DFT results

γ-GaSe (R3m)
functional: r2SCAN
theoretical E_P at the smallest direct gap: 3.13 eV
theoretical absorption onset relative to the band gap: 0.74 eV

YSiB (Imma)
functional: r2SCAN
mean atomic volume: 15.0 Å³/atom